Computed values

RPA, on RPBE's structures gives the tetragonal Pd₇InGe₂ (001) surface in I4/mmm, no. 139 a RPA adsorption energy of OH of 0.18 eV. RPA, on RPBE's structures gives the (100) surface of RhCd2 in P4/mmm (remark: relaxed again to a volume 9% larger than its try's) a RPA adsorption energy of OH of -0.35 eV.